Calculated properties

Compound	Symmetry	Functional	Computed smallest direct gap [eV]
InGa4YN6	No. 156	rev-vdW-DF2	0.707